Simulation summary

protonolysis reaction PtF6(g) + HCl(g) → PtClF5(g) + HF(g) by transition-state theory with Eckart tunneling on ωB97M-V//ωB97X-D3(BJ) (remark: this method missed its lab check on rates; overstated, as the saddle lies below the reactants; strong spin-orbit coupling is left out) → log10 of the ratio of reaction rate to collision rate at 100 °C in the high-pressure limit -1.7, log10 of the ratio of reaction rate to collision rate at 200 °C in the high-pressure limit -1.7, log10 of the ratio of reaction rate to collision rate at 300 °C in the high-pressure limit -1.7, log10 of the ratio of reaction rate to collision rate at 400 °C in the high-pressure limit -1.7
wurtzite Zn0.67Mg0.33O with Ga on 8.33% of the cation sites and compensating vacancies on 4.17% of the cation sites, stress-free, one quasi-random Zn26Mg16Ga4O48 cell by r²SCAN+rVV10 → mean Z*_⊥(Zn), perpendicular to c 2.00 e, Z*_33(Zn), mean, with axis 3 along c 2.05 e, mean Z*_⊥(Mg), perpendicular to c 1.90 e, Z*_33(Mg), mean, with axis 3 along c 1.99 e, mean Z*_⊥(Ga), perpendicular to c 2.76 e, Z*_33(Ga), mean, with axis 3 along c 2.80 e
intermediate in the gas-phase exchange of ligands between WO2Cl2 and AlH(CH3)2 to give WH(O)2Cl and Al(CH3)2Cl, singlet, with both the old and the new bonds by PBE0-D3(BJ)//ωB97X-D3(BJ) (remark: not checked against measurements) → enthalpy relative to the separated reactants at 298 K -110.7 kJ mol⁻¹
bare InP(110), etch step CF4(g) → CF3 (on 1 P) + F (on 1 In) (CF4 breaking its C-F bond), 1.47 nm² cell by rev-vdW-DF2//r²SCAN+rVV10 (remark: not checked against measurements) → activation energy from the adsorbed state 2.16 eV, transition state energy with respect to the separated reactants 1.99 eV, E_a,rev 2.49 eV, effective barrier, defined as the largest rise from any state to a later state 2.16 eV
bare Al(111), ordered monolayer of the phosphonic acid C11H23O3P (R-PO(OH)2 → RPO3H* + ½ H2, R = undec-10-enyl), 3.63 molecules per nm², 1 per cell by rev-vdW-DF2 (remark: this kind of calculation missed its lab check; such changes were mostly too negative; a thicker slab binds a little more weakly) → overlayer-induced change in work function ΔW -1.52 eV
a-In–Ga–Zn–O with cation ratio In:Ga:Zn = 2:3:1, Ga atom (with a share of the trapped electrons; neighbours O at 1.88, 1.88 and 1.91 Å; nearest metal In at 2.58 Å; 3.11 Å from the defect) at an O vacancy holding one H (charge -1; as H on metal; the missing O was bonded to 3 In; nearest metals In at 1.8 Å, In at 2.3 Å, In at 2.5 Å, Zn at 2.9 Å and Ga at 3.0 Å) by LAK on r²SCAN geometries (remark: such values missed their lab check; a learned potential made the glass; metals trap two of the electrons, and in HSE06 such forms are almost never as stable as charge +1) → ⁷¹Ga quadrupolar coupling constant C_Q 9.5 MHz, asymmetry parameter of the nuclear quadrupole interaction 0.84
Al(CH3CH(CH2)CH3)2F → Al(CH3CH(CH2)CH3)2 + F (all species adsorbed, Ni2Al3(10-11), Al termination) by harmonic transition-state theory on RPBE//rev-vdW-DF2 → log10 of the forward rate constant in s⁻¹ at 200 °C 6.7, log10 of the forward rate constant in s⁻¹ at 300 °C 7.8, log10 of the forward rate constant in s⁻¹ at 400 °C 8.6, base-10 logarithm of the per-site reverse rate constant in s⁻¹ at 300 °C and unit coverages 8.8, base-10 logarithm of the reactive sticking coefficient at 300 °C -3.7
F in-diffusion saddle point for the mixed Co–Si termination of CoSi2(110), the most weakly bound atom of an adsorbed layer of 4.9 F atoms/nm² (4 per cell), with the others left on the surface, between its most stable site on the surface and that up to 2.15 Å deep by rev-vdW-DF2 → vertical offset of F above the highest atoms of the clean substrate -2.54 Å, shortest d(F–Si) 1.83 Å, shortest d(F–Co) 2.09 Å, shortest distance from this fluorine atom to another fluorine atom of the layer 4.41 Å, AIM atomic charge q_F -0.97 e
rhombohedral Bi2Se3 (R-3m), substitutional Sb on the Se site, on the 6c site with 3 Bi neighbours at a mean 2.85 Å by DD-RSH-CAM (remark: spin-orbit coupling matters here, and is left out; a charge may not be stable; an unsure finite-size correction; this method missed its lab check) → (5+/1−) level relative to the valence band maximum 0.24 eV, (5+/1−) level's depth below the conduction band minimum 0.51 eV
a-In–Ga–Zn–O with cation ratio In:Ga:Zn = 2:1:3, O atom (neighbours Ga at 1.89 Å (which has 4 O), Zn at 1.96 Å (4 O), Zn at 2.07 Å (4 O), In at 2.38 Å (3 O); 3.18 Å from the defect) at an O vacancy (charge 0; the missing O was bonded to 2 In and 2 Zn; nearest metals In at 1.6 Å, Zn at 1.8 Å, In at 2.3 Å, Zn at 2.5 Å and Zn at 3.4 Å), 1 eV broadening, energy scale calibrated to ZnO's measured peak by LAK with a full core hole on r²SCAN geometries (remark: such values missed their lab check; a learned potential made the glass) → photon energy at which the O K-edge absorption cross section first reaches 0.25 Mb 531.83 eV, O K-edge absorption centroid position in the 528–548 eV window 538.42 eV, O K-edge XAS peak position (1st of 4 peaks) 535.6 eV, position of the 2nd of 4 oxygen K-edge absorption peaks 539.5 eV, O K-edge XANES peak position (peak 3 of 4) 544.8 eV, energy position of peak 4 of 4 in the O K-edge X-ray absorption near-edge structure 546.6 eV
amorphous Al2O3 surface with 7.2 fluorine atoms per square nanometer, etch step HBr(g) → Br (on 1 Al) + H (on 1 O), with the surface's O-Al and O-Al parted (HBr splitting its H-Br bond, starting over Al and O), 1.11 nm² cell by transition-state theory on rev-vdW-DF2//r²SCAN+rVV10 (remark: not checked against measurements; a lower path may exist; a surface atom is also pulled from its site; one patch of a glass that a learned potential made; the surface is metastable, as it has a lower form) → log10 of the rate of passage through the TS in s⁻¹ per free site from the gas-phase reactant at 1 Torr and 600 °C 4.2, log10 of the elementary-step rate constant in s⁻¹ from the adsorbed state at T = 25 °C 7.2, log10 of the elementary-step rate constant in s⁻¹ from the adsorbed state at T = 250 °C 9.7, log10 of the elementary-step rate constant in s⁻¹ from the adsorbed state at T = 600 °C 11.0
m-HfO2(010) with TiN(001) top and bottom electrodes, added Al atom (bonded to 5 O at 1.77 to 2.02 Å; 3.3 Å into the monoclinic HfO2(010) from the electrode's outer plane) at Al on Hf's site (3.3 Å into the monoclinic HfO2(010) from the electrode's outer plane) in a stack by LAK ΔSCF on r²SCAN geometries (remark: atoms' shifts narrowly missed their lab check; one small model of the interface; the stack has a lower, rebuilt form; the oxide's binding energies are probably too high) → Al 2p XPS peak position in binding energy (E_F = 0, calibrated to one measured peak) 75.37 eV
Ru(EtCp)2 adsorbed on Al-terminated RuAl(100) precovered with 22.3 Ru per nm², 1.61 nm² cell by rev-vdW-DF2 (remark: this method missed its lab check on clean surfaces; an adsorbate's ring lies on the surface, and has nearly left its metal; it may split as it lands; the search may have missed a lower arrangement of the layer; it binds differently on the clean surface) → shift in adsorption energy vs. the clean surface (positive if weaker) -4.60 eV
InGaZnO4 (space group R3m) doped with 1.4×10²¹ cm⁻³ Mn on 11.1% of the Ga sites, crystal with Ga and Zn in separate layers, periodic array of neutral dopants, at the undoped r2SCAN lattice, no spin-orbit coupling by r2SCAN (remark: not checked against measurements) → change in CBM energy due to doping, with the host atom cores as reference 0.101 eV, fraction of spectral weight preserved at the conduction band edge 98 %, Mn contribution to the conduction band minimum 1.3 %, CB edge exchange splitting (minority spin minus majority spin) 0.031 eV
SiCl on Ti5Si3(0001) with mixed Si/Ti termination, 1.44 nm² cell by r²SCAN+rVV10//rev-vdW-DF2 (remark: not checked against measurements; at best metastable in rev-vdW-DF2; lies above a mixture of thinner and denser layers in rev-vdW-DF2; run without spin, with rev-vdW-DF2's change with spin added) → coverage-dependent average formation energy per adsorbate, θ = 4.2 nm⁻², relative to SiH4, HCl and H2 in the gas phase -1.51 eV
monoclinic HfO2, Cu-Sr pair (Cu_i–Sr_Hf), in its lowest form at each charge by r2SCAN (remark: the supercell may bias an open shell's anisotropy; not checked against measurements) → formation energy sensitivity to equibiaxial tensile strain in the (001) plane for the defect with charge 0, ∂E_form/∂ε -375 meV/%, strain coefficient of the formation energy for uniaxial stress along [100], tension positive, charge state q = 0 -201 meV/%